Simulation summary

When the Va$_{\mathrm{Na}}^{0}$ defect (12-fold site) in InNa$_{3}$O$_{2}$ (indium sodium oxide) in Pmmm (24-atom cell, chemical potentials of the pure elements) is calculated with MACE-MPA-0 (machine-learned potential), the formation energy E$_{f}$ is 1.59 eV.

We ran PBE+D3 on AlBP$_{2}$(100) in C2/m (film 17.6 angstroms in thickness) (remark: doubtful: it includes the strain energy of another functional's geometry) and found that its specific surface energy is 0.94 J/m².

When the Va$_{\mathrm{Pb}}^{0}$ defect (site 4 of 5) in SnPb$_{5}$S$_{4}$Se$_{2}$ in P1 (36-atom cell, chemical potentials of the pure elements) is calculated with LDA (remark: doubtful: it includes the strain energy of another functional's geometry), the formation energy E$_{f}$ is 1.93 eV.

We ran PBEsol on the (110) facet of CrFeCoZn intermetallic in F$\bar{4}$3m (film 8.2 angstroms in thickness) (remark: doubtful) and found that its total magnetic moment per atom is 0.99 μB per atom.